Task: estimate the HSE result for PbHgSTe (Pmm2).
Answer: calculated energy band gap 0.00 eV

Task: estimate the GGA-PBEsol result for Nb5C6 (P6_3/mcm).
Answer: calculated energy band gap 0.00 eV